DFT results

Q: What does r2SCAN+rVV10 give for Mg2 Ni1 Pd1 Sb2 [R3m]?
A: The lowest plasma frequency of any direction is 5.17 eV, the highest plasma frequency of any direction is 5.82 eV, the root-mean-square Fermi velocity is 7.31 10⁵ m/s, the resistivity times mean free path is 11.8 10⁻¹⁶ Ω m², the resistivity times mean free path, along the best axis is 11.1 10⁻¹⁶ Ω m² and the resistivity times mean free path, along the worst axis is 13.6 10⁻¹⁶ Ω m².